hexagonal GeO₂, Hf incorporated on the Ge sublattice paired with Si incorporated on the Ge sublattice (HfGe–SiGe), charge +1, spin 1/2, about C1 symmetry, nucleus: Ge with 4 O at 1.73 to 1.74 Å, 4.4 Å from the atom with the most spin by r2SCAN on HSE06 geometries (remark: HSE06, which gave the structure, may spread the hole too far) => e²qQ/h of ⁷³Ge 9.06 MHz, spin density integrated over the atom's Voronoi cell -0.002 electrons